An N atom (bonded to H and 2 Si, and to Al of the surface; donating an H bond to N) of intact adsorbed SiMe3(NHSiMe3) on bare AlN(10-10) (coverage 0.59 per nm²) was studied in r2SCAN ΔSCF on r2SCAN+rVV10 geometries (remark: its lab check passed, but had no case like this; at best metastable, as a reacted form is lower), where its N 1s BE (vs. E_vac of the adsorbate-free surface, one-point calibration to experiment) equals 403.97 eV, its N 1s binding energy shift relative to the substrate peak equals 2.86 eV, its ΔBE_initial(N 1s) vs. substrate peak equals 2.38 eV and its final-state contribution to the N 1s core-level shift relative to the substrate peak equals 0.48 eV. Within r²SCAN, a Ge dangling bond (backed by two Si and one Ge) near the interface of SiO2 on relaxed Si0.75Ge0.25(001) (0.9 Å into the Si0.75Ge0.25 from interface 1, total charge +1, reaction: Ge-H → bare Ge + H in a nearby bond) (remark: one path at one site in one model; the same calculation in HSE06 missed its lab check) is found to have a transition-state energy relative to the neutral passivated site and a hole at the Si0.75Ge0.25 valence-band maximum of 2.52 eV. Within ωB97M-V/SMD//B3LYP-D4, the aqueous oxidation of the Ge-Si bond of GeH2(SiH3)-SiH3 (a cluster model of SiGe) by Br2 (3 further explicit waters, etchant at 1 mol/L, one-step oxidation) (remark: this method missed its lab check) is found to have a ΔEel(separated reactants → reactant complex) of 6.9 kJ mol⁻¹, an electronic energy of the transition state relative to the separated reactants (Ge-Br forms, Si-Br forms, Ge-Si breaks and Br-Br breaks) of 53.3 kJ/mol and an electronic energy of the product complex relative to the isolated reactants of -321.4 kJ mol⁻¹. Within r2SCAN on HSE06 geometries, the complex formed by an O vacancy defect and a Ge substitutional on Zr in monoclinic O2Zr [P2_1/c] (charge +1, spin 1/2, on the O site with 3 Zr at a mean 2.09 Å, about C1 symmetry, nucleus: O with 1 Ge at 2.09 Å and 3 Zr at 2.15 to 2.29 Å, 2.09 Å from the atom with the most spin) (remark: this charge is never the stable one; in a test radical the isotropic part was over 25% off the all-electron value) is found to have an isotropic hyperfine parameter a for ¹⁷O of -77.2 MHz and an anisotropic ¹⁷O hyperfine coupling constant b (A∥ = a + 2b) of -15.8 MHz. Within r²SCAN, rock salt Zn0.67Mg0.33O with uncompensated vacancies on 4.17% of the O sites (no applied stress, one SQS realization with cell contents Zn32Mg16O46) (remark: not checked against measurements) is found to have a cell length a of 4.240 Å. the reaction Ru(hfac)2(CO)2* → Ru(hfac)(CO)2* + hfac* on Ru(0001) precovered with 3.8 CO per nm² (1.59 nm² cell, hfac: hexafluoroacetylacetonate) was studied in rev-vdW-DF2 (remark: a lower path may have been missed; DFT didn't follow the whole path; an earlier saddle may be higher), where its breaking Ru-O bond distance at the TS equals 3.04 Å, its TS imaginary mode frequency with a frozen slab (absolute value) equals 29 cm⁻¹, its total net Bader charge of the adsorbed species in the TS geometry equals -1.76 e and its ΔZPE‡ (forward) equals -0.06 eV. Within rev-vdW-DF2, the band of the antisymmetric deformation of CH3 bonded to O (2 modes per cell) at the reacting site after the step O-HfCl3* + MeOH → O-HfCl2(OMe)* + HCl (earlier: HfCl4 binds at O-H and loses Cl as HCl) on α-cristobalite SiO2(101) with 4.9 single silanols per nm² (1.6 nm² cell) (remark: not checked against measurements; the product may have lower forms) is found to have an IR intensity per cell from the dynamic dipole normal to the surface of 4.7 km/mol. The complex formed by an In substitutional on Ga and a Fe substitutional on Ga in GaN (charge 0, spin 5/2, about Cs symmetry, nucleus: Ga with 4 N at 1.94 to 1.96 Å, 3.19 Å from the atom with the most spin, mean of 2 alike) was studied in PBEsol on HSE06 geometries, where its integrated spin magnetization in the atom's Voronoi volume equals 0.014 electrons. 2H-MoS2 (P63/mmc) with 6.25% of the S atoms replaced by Te (2.3×10²¹ cm⁻³) (periodically doped bulk layered solid, neutral dopants, cell held at the pristine r2SCAN+rVV10 size and shape, no spin-orbit interaction) was studied in LAK on r2SCAN+rVV10 geometries (remark: not checked against measurements), where its energy shift on doping of the lowest component of the split conduction band minimum equals -0.066 eV, its unfolding weight of the lowest-energy CBM sublevel equals 79 %, its shift of the second-lowest split CBM level upon doping equals 0.038 eV and its Bloch spectral weight of the next-to-lowest level of the split CB edge equals 15 %. Within r2SCAN on HSE06 geometries, Sr on Hf's site next to Ta on Hf's site in HfZrO4 [Pc] (polar orthorhombic phase, Hf and Zr in alternate (001) planes, charge -2, spin 1/2, about C1 symmetry, nucleus: O with 1 Ta at 2.02 Å, 2 Zr at 2.09 to 2.19 Å and 1 Sr at 2.48 Å, 2.02 Å from the atom with the most spin) is found to have a CQ(¹⁷O) of 1.29 MHz and an integrated spin magnetization in the atom's Voronoi volume of 0.020 electrons. Within rev-vdW-DF2, gaseous GaC15H34NO, the monomer of Ga2(C7H16NO)2(tBu)4 (C7H16NO has SMILES CC(C)(C)NCCC[O-]) (from the crystal with space group C2/c, Z = 4 per primitive cell, ordered model of the disordered structure) is found to have a total dipole moment μ_tot of 5.50 D. Within HSE, a single oxygen vacancy near the interface between (100)-oriented orthorhombic HfO2 and the amorphous Al2O3 beneath it (0.1 Å deep in the a-Al2O3 layer measured from interface 2, bonded to 2 Al and 2 Hf) (remark: one site in one model; the glass itself may hold the carrier; this method missed its lab check) is found to have a vertical trap level above EV of orthorhombic HfO2 for charge 0 to -1 of 6.08 eV, a Franck-Condon relaxation energy in charge state -1 after the vertical transition from 0 of 0.72 eV, a vertical trap level above EV of orthorhombic HfO2 for charge -1 to 0 of 4.25 eV, a Franck-Condon relaxation energy in charge state 0 after the vertical transition from -1 of 1.11 eV and a configuration coordinate displacement ΔQ for the 0/-1 transition of 2.8 amu^½ Å. An isolated 0.76 nm thick (111) slab of CoSi [P2_13] (12 atomic layers, inequivalent faces, top face Co-terminated and cut 0.71 Å above the next Si layer, with an ordered H overlayer of 3 atoms/nm² on the top face) was studied in PBEsol on rescaled r2SCAN geometries (remark: functionals differ widely on its moments), where its max. site magnetic moment equals 0.20 Bohr magnetons, its minimum local magnetic moment (negative if antiparallel to the largest) equals -0.04 Bohr magnetons and its signed sum of atomic magnetic moments in the 25-atom cell equals 0.55 Bohr magnetons. a bilayer of α-In2Se3-type Al2Se3, top layer fourfold side down and bottom layer fourfold side up, sliding from AcBbA BcCaB to AcBbA CaAbC stacking (site order: bottom to top, uppercase = anion) was studied in rev-vdW-DF2 (remark: not checked against measurements; sensitive to the choice of valence shells), where its interlayer BE equals 16.33 meV/Å² and its interlayer shear strength equals 264 MPa. Within r²SCAN, an In atom (bonded to 5 O; to 6 O without the defect; 2.15 Å from the defect) at an O vacancy (charge 0; the missing O was bonded to 3 In and 1 Zn; nearest metals In at 2.0 Å, In at 2.2 Å, In at 2.5 Å, Zn at 3.3 Å and In at 3.5 Å) in amorphous In-Zn oxide (In:Zn = 5:1) (remark: such values missed their lab check, which had only other elements; a learned potential made the glass; it may ionize in a larger cell) is found to have a ¹¹⁵In quadrupole coupling C_Q (eQV_zz/h) of -220 MHz and an electric field gradient asymmetry parameter of 0.74. N2H4(ad) → NH2NH(ad) + H(ad) on EtCp/Mo(110) (EtCp precoverage 2.3 × 10¹⁴ cm⁻²) (in-plane cell area 1.75 nm²) was studied in r2SCAN+rVV10//rev-vdW-DF2 (remark: the same calculation in rev-vdW-DF2 missed its lab check on clean surfaces' barriers; the clean surface's cell may differ in width), where its change in apparent activation energy relative to the clean surface, both measured from the gas phase equals 0.63 eV. O* on Ir(111) precovered with 1.9 hfac/nm² (1.61 nm² cell, hfac: hexafluoroacetylacetonate) was studied in r2SCAN+rVV10//rev-vdW-DF2 (remark: the same calculation in rev-vdW-DF2 missed its lab check on clean surfaces), where its reaction energy of formation from gaseous H2O and gaseous H2 equals 0.57 eV. The reaction Si2Cl6 → SiCl3* + SiCl3* (dissociative adsorption; SiCl3 = trichlorosilyl) on bare InP(110) (1.47 nm² cell) was studied in ωB97M-V//r2SCAN+rVV10 (remark: not checked against measurements), where its energy change on going from the separated reactants to the product equals -1.93 eV. Within r2SCAN on HSE06 geometries, La on Zr's site next to interstitial H in ZrSiO4 [I41/amd] (charge +1, spin 1/2, about C1 symmetry, nucleus: Zr with 8 O at 2.06 to 2.30 Å, 2.22 Å from the atom with the most spin) (remark: this charge is never the stable one; the isotropic part is numerically unsure by about 3 MHz; the isotropic part lacks core polarization; in a test radical the isotropic part was over 25% off the all-electron value) is found to have an a_iso(⁹¹Zr) of 7.24 MHz. diffusion of Ti along the Cu(111)–Ru(0001) coincidence boundary (surface cell ratio 13:12, misorientation 16.1°, Ru strain ε1 = -2.7%, ε2 = -2.7%) was studied in GGA-PBEsol (remark: the same calculation in r2SCAN missed its lab check; an idealized interface), where its [-101] diffusion activation energy, migration plus any defect formation equals 1.65 eV, its [1-21] diffusion activation energy, migration plus any defect formation equals 1.65 eV, its change in diffusion activation energy from bulk to boundary (direction of lowest activation energy) equals -0.32 eV and its difference between grain-boundary and bulk activation energies plus segregation energy (lowest-barrier direction) equals -1.22 eV. Within HSE06 on r2SCAN geometries, an O atom (bonded to 1 Ga and 2 Zn; 2.69 Å from the defect) at an O vacancy (charge 0; the missing O was bonded to 2 Ga and 1 Zn; nearest metals Ga at 1.3 Å, Ga at 1.5 Å, Zn at 2.6 Å, Zn at 3.1 Å and Zn at 3.1 Å) in amorphous gallium zinc oxide with an atomic Ga:Zn ratio of 1:5 (remark: such values missed their lab check; a learned potential made the glass) is found to have a ¹⁷O NMR quadrupolar coupling parameter C_Q of 5.04 MHz. Within r2SCAN on HSE06 geometries, the complex formed by a Na substitutional on Mg and a Na substitutional on Mg in MgO (charge 0, spin 1, about D2h symmetry, nucleus: O with 6 Mg at 2.11 to 2.20 Å, 2.65 Å from the atom with the most spin, mean of 2 alike) (remark: HSE06, which gave the structure, may spread the hole too far; in a test radical the isotropic part was over 25% off the all-electron value) is found to have an isotropic hyperfine parameter a for ¹⁷O of -14.9 MHz and an anisotropic ¹⁷O hyperfine coupling constant b (A∥ = a + 2b) of -16.2 MHz. Ag on N's site in free-standing monolayer h-BN was studied in HSE (remark: the electrons may not be bound; such values missed their lab check), where its ε(0/1-) − Ev equals 5.19 eV and its charge-state transition energy E(0/-1) on the absolute vacuum scale equals -1.38 eV. Within r²SCAN, Ba on Hf's site next to S on O's site in monoclinic HfO2 [P21/c] (charge -2, on the O site with 3 Hf at 2.04 to 2.14 Å) (remark: such values missed their lab check, which had only other elements; the frozen core may make Hf's shifts 10 to 20% too large) is found to have a Hf 4f XPS binding energy shift from the pristine host (initial-state approximation, one atom 2.7 Å away from the defect center) of -0.50 eV, a Hf 4f XPS binding energy shift from the pristine host (initial-state approximation, one atom 2.8 Å away from the defect center) of -0.47 eV and a Hf 4f XPS binding energy shift from the pristine host (initial-state approximation, one atom 4.0 Å away from the defect center) of -0.36 eV. A Ga atom (bonded to 6 O; to 5 O without the defect; 2.47 Å from the defect) at interstitial H (charge -1; as a hydroxyl; nearest metals Ga at 2.4 Å, Ga at 2.5 Å, Ga at 2.8 Å, Ga at 3.0 Å and Ga at 3.2 Å) in amorphous gallium zinc oxide with an atomic Ga:Zn ratio of 5:1 was studied in LAK on r2SCAN geometries (remark: such values missed their lab check; a learned potential made the glass; metals trap two of the electrons; includes a lasting rearrangement of the glass; the sign means little, as η is near 1), where its ⁷¹Ga quadrupole coupling constant (C_Q) equals -11.0 MHz. The complex formed by a substitutional Te impurity and a substitutional Sn impurity in Si (μ_tot(q = +2) = 0 μB, μ_tot(q = +1) = 1 μB) was studied in DD-r2SCAN (remark: such values missed their lab check), where its PL FWHM (0 K, electron capture, initial charge +2) equals 0.05 eV and its PL FWHM (0 K, hole capture, initial charge +1) equals 0.07 eV. interstitial O near the interface of Al2O3 on cation-terminated In0.5Ga0.5As(001) (0.7 Å into the In0.5Ga0.5As from interface 2, the lower cation-terminated (001) face of In0.5Ga0.5As against Al2O3, bonded to 1 As + 1 In at charge +2, bonded to 1 Al + 1 Ga + 1 In at charge -2) was studied in HSE (remark: one site in one model; includes a wider rearrangement of the stack; the defect moves or rebonds away from this site; a charge may be bound only by the small cell; its depth differs with its charge; this method missed its lab check; includes rebonding), where its configuration coordinate displacement ΔQ for the 0/-2 transition equals 25.2 amu^½ Å. The reaction CH2* → CH* + H* (decomposition of an adsorbed fragment; the group's H moves to a surface Si atom that is two bonds from its site) bridging the two atoms of one dimer (Si and Si) on otherwise clean Si0.5Ge0.5(001)-2×1, strained to the lattice of Si (−2.0%) (2.36 nm² cell) was studied in RPBE//r2SCAN+rVV10 (remark: not checked against measurements; one random arrangement of the alloy), where its net energy change on reaction, ΔE equals 0.57 eV and its reaction energy to the product, at the best site found equals 0.54 eV. Re diffusion in bulk fcc Rh was studied in RPBE (remark: the same calculation in r2SCAN missed its lab check; not relaxed in its magnetic state), where its relative stability of the Re_Rh–V_Rh pair (energy above the most stable Re state there) equals 1.65 eV. Within r2SCAN ΔSCF, an O atom (neighbours Ga at 1.85 Å (which has 4 O), Ga at 1.92 Å (4 O), In at 2.11 Å (5 O); 2.26 Å from the defect) at an O vacancy (charge +2; the missing O was bonded to 1 In and 2 Ga; nearest metals Ga at 2.0 Å, Ga at 2.3 Å, In at 2.5 Å, Ga at 2.9 Å and Ga at 3.1 Å) in amorphous indium gallium oxide with an atomic In:Ga ratio of 1:2 (remark: not checked against measurements; a learned potential made the glass; without the cell's charged background, about 0.2 eV higher per unit of positive charge) is found to have an oxygen 1s core-level binding energy minus its mean value in the film without defects of 0.45 eV. Within RPBE, P replacing Ru at the Σ7 (321) symmetric tilt boundary about [-111] in CsCl-type RuAl (one impurity atom per 1.00 nm²) (remark: not checked against measurements) is found to have a change in ideal work of separation per segregant atom, Rice-Wang thermodynamic model, segregant at its most favourable site on either fracture surface (negative if embrittling) of -1.52 eV. An In atom (neighbours O at 2.05, 2.22, 2.29, 2.36, 2.42 and 2.51 Å; nearest metal Zn at 3.04 Å; 2.57 Å from the defect) with the most spin in its sphere at an O vacancy holding one H (charge 0; as H on metal; the missing O was bonded to 4 In; nearest metals In at 2.1 Å, In at 2.1 Å, In at 2.1 Å, In at 2.6 Å and In at 2.9 Å) in amorphous In-Ga-Zn oxide (In:Ga:Zn = 3:2:1) was studied in HSE06 on r2SCAN geometries (remark: a learned potential made the glass; it may ionize in a larger cell; this form is never the stable one in HSE06), where its l = 0 component of the spin population in the atom's PAW augmentation sphere equals 0.103 electrons, its p component of the local spin magnetization in the PAW sphere equals 0.054 electrons and its local d spin magnetization in the PAW sphere equals 0.009 electrons.